Calculated properties

We ran r²SCAN ΔSCF on r²SCAN+rVV10 geometries on a Cl atom (in ClMoO2; bonded to Mo) of the adsorbed product of the step O-H* + MoO2Cl2 → O-MoO2Cl* + HCl on Si(100)-(2×1), with one OH and one H on each dimer, and every OH on the same side of the row (coverage 0.85 per nm²) (remark: not checked against measurements; the product may have lower forms; less sure, as electrons probably drifted into a level that the hole pulls down) and found that its Cl 2p3/2 binding energy shift relative to Cl bonded to Mo in gas-phase MoO₂Cl₂ is -2.53 eV and its core-hole screening part of the Cl 2p3/2 CLS relative to Cl bonded to Mo in an isolated MoO₂Cl₂ molecule is -1.48 eV.

We ran scalar-relativistic r²SCAN on an isolated pair of neutral Sn and Pb atoms (lowest electronic state found, spin-unrestricted) and found that its total spin squared ⟨S²⟩ at an interatomic distance of 0.4 Å is 2.01, its total spin squared ⟨S²⟩ at an interatomic distance of 0.45 Å is 2.01, its total spin squared ⟨S²⟩ at an interatomic distance of 0.5 Å is 1.00, its total spin squared ⟨S²⟩ at an interatomic distance of 0.6 Å is 6.01, its total spin squared ⟨S²⟩ at an interatomic distance of 0.7 Å is 2.01 and its total spin squared ⟨S²⟩ at an interatomic distance of 0.8 Å is 2.01.

We ran a collision-limit estimate on ωB97M(2)//PBE0-D3(BJ) on the gas-phase reaction [PbBr2]2 → 2 PbBr2 (remark: not checked against measurements) and found that its log10(k∞,max/s⁻¹) at 200 °C is 5.2, its log10(k∞,max/s⁻¹) at 300 °C is 7.7 and its log10(k∞,max/s⁻¹) at 400 °C is 9.4.

We ran optB88-vdW//rev-vdW-DF2 on F atom transfer from adsorbed Al(CH₃)₂F to the Al-terminated RuAl(100) surface, leaving Al(CH₃)₂* (remark: the same calculation in rev-vdW-DF2 missed its lab check) and found that its forward activation barrier from the adsorbed reactant is 0.98 eV and its transition-state energy referenced to the vapour-phase reactant is -0.95 eV.

We ran ωB97M-V//ωB97X-D3(BJ) on the gas-phase dissociative ionization e⁻ + BMe(OMe) → B(OMe) + CH3⁺ + 2 e⁻ (remark: not checked against measurements) and found that its Eth (thermochemical, 0 K) is 12.02 eV.

We ran r2SCAN on an O atom (bonded to 1 In, 1 Ga and 1 Zn; 2.83 Å from the defect) at an O vacancy (charge +2; the missing O was bonded to 1 In and 3 Zn; nearest metals Zn at 2.4 Å, Zn at 2.4 Å, Zn at 2.4 Å, In at 2.6 Å and Zn at 3.1 Å) in a-InGaZnO (In:Ga:Zn = 1:1:4) (remark: not checked against measurements; a learned potential made the glass; includes a lasting rearrangement of the glass; without the cell's charged background, about 0.2 eV higher per unit of positive charge; with the core hole its sign may differ) and found that its initial-state O 1s core-level binding energy shift relative to the O average in the defect-free film is 0.14 eV and its initial-state ΔBE(O 1s) vs. the same atom without the defect is 0.31 eV.

When wurtzite-structure AlN with 8.33% of its cation sites occupied by La ((0001) film, -2% biaxial strain, one Al₄₄La₄N₄₈ SQS) is calculated with r2SCAN (remark: not checked against measurements), the piezoelectrically stiffened longitudinal sound velocity along the c axis is 10.05 km s⁻¹.

We ran r²SCAN+rVV10 on rev-vdW-DF2 geometries on one molybdenum atom on an unsupported, defect-free monolayer of 1H-NbS₂ (remark: not checked against measurements; noisy, as this method makes the sheet falsely magnetic) and found that its penetration barrier through the sheet from the landing site is 2.19 eV and its through-sheet diffusion barrier from the deepest site is 2.40 eV.